First-principles data

the learned potential PET-MAD, at its own relaxed structure and not DFT's predicts that BaSnI (space group P-3m1) has a MLIP-relaxed volume of 43.64 A^3/atom, an E_f (MLIP energies, MLIP-relaxed geometries) of -1.354 eV/atom and a formation energy with respect to competing phases, with relaxations and energies from the same ML interatomic potential of 61 meV atom⁻¹.
G0W0 with the Bethe-Salpeter equation (from r2SCAN) gives Li2CaO2 (space group P-3m1) a theoretical E_g^opt (G0W0+BSE) of 6.91 eV, a lowest direct excitonic transition energy from G₀W₀ and the Bethe–Salpeter equation of 6.91 eV and a theoretical electron–hole binding energy counted in the optical gap E_opt of 0.81 eV.
LDA gives the (001) surface of Al-containing Ge at +3% strain and a relative Br chemical potential of −0.4 eV a clearing potential Δμ_clear of -0.785 eV, an averaged surface stress of 0.0379 N/m, a distance to the nearest phase boundary of 0.36 eV and a ΔE_seg of -0.242 eV.
LDA predicts that H in Al containing 100 ppm of vacancies at 260 °C has an energy barrier to migration of 0.164 eV, a binding energy of the trap of 0.338 eV, a log10 of the effective diffusion coefficient in m² s⁻¹ of -8.344 and a decimal logarithm of the permeability coefficient Φ in mol s⁻¹ m⁻¹ Pa^(−½) of -13.19.